First-principles data

Task: estimate the DFT (r2SCAN) result for Ti substituting for Si at the tetragonal WSi2(110)/N-terminated TiN(111) coincidence interface (areal solute density 1/0.71 nm⁻², commensurate 4:9 surface cells, θ = 0.2°, ε(TiN) = 1.2%, 0.4%) (remark: not checked against measurements; an idealized interface, with no sites tried inside the TiN; the fracture surfaces are metastable).
Answer: E_FS^seg, bulk WSi2 substitutional site to WSi2 fracture surface (negative if bound) -2.46 eV